1. InGaZnO$_{4}$ in the amorphous phase, In atom (bonded to 6 O; 3.05 Å from the defect) at interstitial H (charge -1; as a hydroxyl; nearest metals Ga at 2.7 Å, In at 2.8 Å, In at 2.8 Å, Zn at 2.9 Å and In at 2.9 Å): r2SCAN (remark: such values missed their lab check, which had only other elements; a learned potential made the glass; it may ionize in a larger cell; metals trap two of the electrons, and in HSE06 such forms are almost never as stable as charge +1; the sign means little, as η is near 1) quadrupole coupling C_Q of ¹¹⁵In 164 MHz, field-gradient asymmetry η 0.96